BaLaNb$_2$O$_3$N$_3$ (P1) by HSE06, of the electrons alone, at long wavelengths => refractive index 2.607, birefringence 0.168
Bi2FeTa3O12 (Pc) by HSE06, on the structure from r2SCAN+U, of the electrons alone, at long wavelengths => refractive index 2.316, birefringence 0.086
TiNbVO$_6$ (Pc) by HSE06, on the structure from r2SCAN, of the electrons alone, at long wavelengths => refractive index 2.383, birefringence 0.172
CoSnTa$_2$O$_8$ (Immm) by HSE06, on the structure from r2SCAN+U, of the electrons alone, at long wavelengths => refractive index 2.115, birefringence 0.246
TeSeO4 (Ima2) by HSEsol, of the electrons alone, at long wavelengths => refractive index 2.019, birefringence 0.379
Ga$_4$GeS$_4$ (Pa$\bar{3}$) by HSEsol, of the electrons alone, at long wavelengths => refractive index 2.689, birefringence 0.000
Ca4HfTi3Si4O20 (P-1) by PBE0, of the electrons alone, at long wavelengths => refractive index 1.897, birefringence 0.143
monoclinic copper(II) niobate by HSE06, on the structure from r2SCAN+U, of the electrons alone, at long wavelengths => refractive index 2.230, birefringence 0.169
Rh$_{11}$VO$_{18}$ (P3) by HSE06, on the structure from r2SCAN+U, of the electrons alone, at long wavelengths => refractive index 2.918, birefringence 0.117
Rb$_3$MgTiBr$_9$ (P6$_3$22) by r2SCAN, of the electrons alone, at long wavelengths => refractive index 1.853, birefringence 0.020
kyanite (Al$_2$SiO$_5$) by PBE0, of the electrons alone, at long wavelengths => refractive index 1.699, birefringence 0.015 [measured: refractive index 1.72 (kyanite, at 589 nm), size of the birefringence 0.016 (kyanite, single crystal, at 589 nm, maximum birefringence)]
Si$_7$Se$_{12}$S$_2$ (I$\bar{4}$) by HSE06, of the electrons alone, at long wavelengths => refractive index 1.715, birefringence 0.188